Computed values

Within r²SCAN, tetragonal Cs₂NaZrOF₅ in I4mm is found to have a formation energy relative to the convex hull of 11 meV/atom, a cohesive energy of 4.91 eV/atom and a mass density of 4.56 g/cm^3.

tetragonal Tl₂CaP₄O₁₂ in I4̄ was studied in r²SCAN, where its volume equals 14.8 A^3/atom.